Sr<sub>2</sub>MnTe<sub>3</sub> (#62) by r2SCAN+rVV10 -> n(Mn 3d) per atom summed over filled states 5.4, centroid of the occupied Mn 3d PDOS (E<sub>VBM</sub> = 0) -2.95 eV, n(Te 5s) per atom summed over filled states 1.8, centroid of the occupied Te 5s PDOS (E<sub>VBM</sub> = 0) -10.40 eV, n(Te 5p) per atom summed over filled states 5.2, centroid of the occupied Te 5p PDOS (E<sub>VBM</sub> = 0) -1.91 eV
C<sub>8</sub>H<sub>14</sub>Cu<sub>2</sub>N<sub>6</sub>O<sub>5</sub> (#15) by r2SCAN+rVV10 shifted to the HSE06 gap -> static refractive index n(0) 1.72, clamped-ion dielectric permittivity ε(∞) 2.97, refractive index n (λ = 589 nm) 1.76, birefringence in the long-wavelength limit 0.392, Δn(589 nm) 0.452, Abbe number 23
Ti3Rh2Si3 (Cmcm) by r2SCAN -> formation energy -0.92 eV/atom
SrNiHfS<sub>3</sub> (#11) by r2SCAN -> volume 20.0 Å^3/atom
Ca<sub>2</sub>Ni<sub>3</sub>CuSn<sub>4</sub> (#115) by r2SCAN -> n(Sn 5p) per atom summed over filled states 3.3, barycentre of the filled part of the Sn 5p band referenced to the Fermi energy -2.94 eV
K4ReO5 (I4) by r2SCAN -> formation energy -1.79 eV/atom
Ti<sub>2</sub>AuAl (#123) by r2SCAN -> net spin moment 0.52 μB/atom
YbAuAs (#194) by r2SCAN -> volume 21.7 Å^3/atom
AgCuAl2Te4 (I-42m) by r2SCAN+rVV10 shifted to the HSE06 gap -> RI at 589 nm (polarization ⊥ c) 3.10, index of refraction along c at a wavelength of 589 nm 3.27
K2CaI4 (Pbam) by r2SCAN+rVV10 -> Bader volume averaged over K sites 22.5 Å³, Bader volume averaged over Ca sites 14.9 Å³, Bader volume averaged over I sites 55.3 Å³
La<sub>8</sub>Zn<sub>2</sub>Sn (#12) by r2SCAN -> single-crystal elastic constant C46 0.2 GPa
Ti<sub>4</sub>Co<sub>3</sub>Pd (#166) by r2SCAN -> volume 14.1 Å^3/atom
TlTiWO5F (Ima2) by r2SCAN -> a-axis hole effective mass 1.9 m_e, effective hole mass parallel to b 4.2 m_e, hole effective mass along c 15 m_e
BiMgIO6 (P312) by r2SCAN shifted to the HSE06 gap + SOC -> RI at 589 nm (polarization ⊥ c) 2.25, index of refraction along c at a wavelength of 589 nm 2.28
Mg<sub>4</sub>ZnGa (#166) by r2SCAN -> L* value 75, CIE a* -13, CIE 1976 b* coordinate -23, chroma C* 27
Ag<sub>2</sub>AuSb (#139) by r2SCAN -> L* value 87, CIE a* 1, CIE 1976 b* coordinate 9, chroma C* 9
Cu<sub>2</sub>NiSe<sub>4</sub> (#2) by r2SCAN -> Weiss constant θ 88 K
SrCoNiP2 (I-4m2) by r2SCAN -> shear modulus G 52.5 GPa, E-modulus 131 GPa, lateral contraction ratio ν 0.25, ρ<sub>calc</sub> 5.33 g/cm3, incompressibility K 85.1 GPa, universal anisotropy index A^U 0.71
Ba<sub>4</sub>SrGaAl<sub>5</sub> (#187) by r2SCAN -> formation energy -0.31 eV/atom
Cs<sub>2</sub>Li<sub>3</sub>GaS<sub>4</sub> (#72) by r2SCAN -> VB1–VB2 splitting 0.02 eV
C<sub>16</sub>H<sub>17</sub>CuNO<sub>4</sub>S (#2) by r2SCAN+rVV10 shifted to the HSE06 gap -> n(589 nm) at 51° from the a axis 1.66, n(589 nm) at 39° from the a axis 1.76, refractive index at 589 nm in a direction 42° from the b axis 1.84
Ba<sub>4</sub>Zn<sub>3</sub>In (#139) by r2SCAN -> unscreened free-electron (Drude) plasma energy 3.67 eV, lowest bulk plasmon energy 3.56 eV, transparency bandwidth above the plasmon resonance 0.00 eV, LSPR quality factor −ε′/ε″ (λ = 633 nm) 0.50, solar energy absorption of an opaque layer 36 %, luminous transmittance of a 10 nm thick film 35 %
CsCu<sub>2</sub>NiBr<sub>8</sub> (#12) by r2SCAN+U+rVV10 -> net spin moment 0.07 μB/atom
Mg<sub>4</sub>AgIn<sub>5</sub> (#123) by r2SCAN -> NN Ag–In separation 3.03 Å, NN Mg–In separation 3.16 Å
KAm(NH<sub>2</sub>)<sub>4</sub> (#15) by r2SCAN -> n(K 3p) per atom summed over filled states 6.0, centroid of the occupied K 3p PDOS (E<sub>VBM</sub> = 0) -14.31 eV, n(Am 6d) per atom summed over filled states 1.2, centroid of the occupied Am 6d PDOS (E<sub>VBM</sub> = 0) -4.07 eV, n(Am 5f) per atom summed over filled states 6.3, centroid of the occupied Am 5f PDOS (E<sub>VBM</sub> = 0) -0.79 eV
InGa7Sb8 (F-43m) by r2SCAN+rVV10 -> volume 29.2 Å^3/atom
C<sub>11</sub>H<sub>11</sub>Fe<sub>2</sub>NO<sub>7</sub>S<sub>2</sub> (#2) by r2SCAN+rVV10 -> NN H–C separation 1.09 Å, NN C–O separation 1.15 Å, NN N–C separation 1.43 Å, NN Fe–C separation 1.76 Å, NN C–S separation 1.83 Å
CsCrSnSe<sub>4</sub> (#6) by r2SCAN+rVV10 -> Bader volume averaged over Cs sites 38.0 Å³, Bader volume averaged over Cr sites 10.9 Å³, Bader volume averaged over Sn sites 16.5 Å³, Bader volume averaged over Se sites 33.0 Å³
α-PbBiVO<sub>5</sub> by r2SCAN -> vanadium electric field gradient (V<sub>zz</sub>) -1.77 ×10²¹ V/m², asymmetry parameter η of the V EFG tensor 0.95, absolute value of the nuclear quadrupole coupling constant of vanadium 2.22 MHz, frequency of the uppermost V NQR line 0.430 MHz
Ca2IrGa2 (C2/m) by r2SCAN -> average Ca Bader charge 1.35 e, average Ir Bader charge -1.65 e, average Ga Bader charge -0.53 e
GdPd2Ge2 (I4/mmm) by r2SCAN (remark: metallic, and in good metals electrons carry most of the heat) -> B/G ratio 2.97, longitudinal wave velocity 4.35 km/s, transverse sound velocity 2.10 km/s, Debye velocity 2.36 km/s, θ<sub>D</sub> 266 K, minimum lattice thermal conductivity 0.68 W m-1 K-1
Li2Cu2HfTe4 (C2/m) by r2SCAN+rVV10 -> absorptive part of the interband relative permittivity at 0.5 eV 2.3, absorptive part of the interband relative permittivity at 0.75 eV 2.0, absorptive part of the interband relative permittivity at 1 eV 2.0, absorptive part of the interband relative permittivity at 1.25 eV 2.8, absorptive part of the interband relative permittivity at 1.5 eV 7.5, absorptive part of the interband relative permittivity at 2 eV 11